r2SCAN predicts that Cu₈Ge (space group I4/mmm) has a redness minus yellowness (a* − b*) of -5.3. r2SCAN+rVV10 predicts that TiCuSn (space group P6₃mc) has a redness minus yellowness (a* − b*) of 5.7.